Computed values

initially bare amorphous HfO2 surface at an adsorbed HCl coverage of 7.5 nm⁻², removal of one surface atom as H2O(g), 1.20 nm² slab cell by RPBE//r2SCAN+rVV10 (remark: not checked against measurements; a rebuilt layer, which a real surface needn't reach; an upper bound; one patch of a glass that a learned potential made) => removal energy at the easiest site found, with any ligands taken from the surface 0.32 eV
Ga_Ti in Ti5Si3(0001) (Si/Ti-terminated, site depth 5.1 Å) by rev-vdW-DF2 => height of the gallium atom over the uppermost atoms of the pristine surface -5.14 angstrom, deviation of the gallium atom from the regular lattice position 0.18 angstrom, closest gallium–silicon contact distance 2.63 angstrom, closest gallium–titanium contact distance 2.99 angstrom, Bader charge of the gallium atom -0.22 e, maximum host-atom displacement 0.20 angstrom
aqueous conversion of [Mn(C2H3O2)2(H2O)3] (distorted octahedral, sextet, ligand bound by 3 carboxyl O) to [Mn(C2H3O2)2(H2O)4] (octahedral, sextet, ligand bound by 2 carboxyl O), balanced by liquid water; ligand, in any protonation state: acetate by r2SCAN-D4/SMD//B3LYP-D4 with no outer waters (remark: not checked against measurements) => change in standard Gibbs free energy at 25 °C 1.8 kJ/mol
exit-channel complex of the gas-phase reaction Co(acac)2 + SiH2Cl2 → Co(acac)Cl + SiH2ClOC(CH3)(CHC(CH3)(O)), quartet; acac: acetylacetonate by r2SCAN-D4//ωB97X-D3(BJ) (remark: not checked against measurements) => ΔH(298 K) relative to separated reactants -45.0 kJ/mol
O interstitial near the amorphous ZrO2/amorphous Al2O3 interface, site in a-Al2O3 at 5.1 Å from interface no. 2, bound to 2 O in the +2 state and to 3 Al in the -2 state, Fermi energy at the a-ZrO2 valence band edge, vs. O2 molecules by HSE06 (remark: one site in one model; its depth differs with its charge; not checked against measurements) => defect formation energy in charge state +2 -1.18 eV, defect formation energy in charge state +1 0.08 eV
a single Mn adatom on monolayer WS2 under 1.5% of biaxial tension by transition-state theory on r2SCAN+rVV10 (remark: this method missed its lab check on barriers; may depend on the cell and k-mesh; functionals disagree on its spin) => k_hop per path along the easiest direction (T = 25 °C) 2.3e+09 s⁻¹, k_hop per path along the easiest direction (T = 100 °C) 1.1e+10 s⁻¹, k_hop per path along the easiest direction (T = 250 °C) 6.3e+10 s⁻¹, k_hop per path along the easiest direction (T = 400 °C) 1.7e+11 s⁻¹
Zn diffusion along the Cu(111)/O-terminated α-quartz SiO2(0001) coincidence interface, surface cell ratio 4:1, misorientation 0°, ε1 = 2.8% and ε2 = 2.8% in SiO2 by r2SCAN (remark: this method missed its lab check; an idealized interface; may depend on the cell's width) => activation energy Q for diffusion parallel to [-101], incl. any defect formation 1.11 eV, activation energy Q for diffusion parallel to [1-21], incl. any defect formation 1.11 eV, activation energy in the easiest direction minus the bulk value -0.80 eV, activation energy of the triple product sδD_gb minus that of bulk diffusion (easiest direction) -1.21 eV
a single Co adatom on Al(110) by RPBE (remark: the same calculation in r2SCAN+rVV10 missed its lab check on metal adatoms; the adatom is metastable, as it's lower once it enters or rearranges the surface) => ΔE_ads from the free atom (negative = exothermic) -4.432 eV
Ge solute at the Σ19 (116)/[1-10] symmetrical tilt grain boundary of bcc Mo, energetically preferred interstitial position, 0.61 nm² of boundary area per solute atom by r2SCAN (remark: this method missed its lab check) => solute binding energy relative to a substitutional site in bulk Mo, negative if bound -0.57 eV
decomposition step of surface-bound cyclic CCH2CH2CHCHCHCH2CH to cyclic CCH2CH2CCHCH2CHCH plus adsorbed H on Ir(100) by optB88-vdW//rev-vdW-DF2 (remark: the same calculation in rev-vdW-DF2 missed its lab check) => activation energy from the adsorbed reactant 0.50 eV
short-circuited Ru(0001)/wurtzite Al0.67Sc0.33N(0001)/Ru(0001) capacitor, 10 cation layers thick, ordered alloy with zigzag minority-cation chains, hcp Ru strained to match the film, single domain, abrupt interfaces by TASK on r2SCAN+rVV10 geometries (remark: the same calculation in HSE06 missed its lab check) => n-type Schottky barrier with polarisation pointing away from the interface 1.83 eV, conduction-band offset from the electrode Fermi level (P toward the interface) 2.15 eV, p-type SBH (polarization away from the interface) 2.15 eV, hole barrier height for polarization directed toward the interface 1.82 eV
wurtzite gallium nitride, lithium-manganese pair (Li_Ga–Mn_Ga), ground-state structure at each charge state q by HSE06 (remark: not checked against measurements) => lowest of the three principal elastic dipole components, charge -2, Fermi level pinned to the VBM (positive = lattice dilation) 1.0 eV, elastic dipole tensor, middle principal component, q = -2, EF at VBM, positive if the defect expands the lattice 4.6 eV, largest principal value of the elastic dipole tensor in charge state -2 with the Fermi level at the VBM (positive for lattice expansion) 6.8 eV